DFT results

When the (001) surface of LaYGe3 in Cmcm (4.0 Å film) is calculated with r2SCAN, the electron work function is 3.9 eV. We ran LDA on a 2D sheet of ordered ZrS1.75Se0.25 and found that its electron affinity χ is 5.6 eV.